{"compound": "WMo2", "space_group": "Cmmm", "system": "(010) surface, 13.3 Å thick film", "method": "DFT-PBEsol", "mean distance to the nearest neighbour [Å]": 2.663, "distance between the film's outermost nuclei [Å]": 10.94, "shortest distance between two atoms [Å]": 2.630}
{"compound": "ordered Ta1.5Nb0.5TiC3", "space_group": "Pm", "system": "neutral N_{i} center, 24-atom cell, μ_i = μ_i(pure element)", "method": "DFT-PBE", "defect formation energy [eV]": 3.90}
{"compound": "Co2PdNi", "space_group": "Pmmm", "method": "DFT-r2SCAN", "net moment [μB/atom]": 1.23}
{"compound": "InGa3B2P6", "space_group": "C2", "method": "DFT-r2SCAN", "hole mass (harmonic mean over directions) [m_e]": 0.292, "highest zone-centre vibration of the computed cell [cm⁻¹]": 669.4}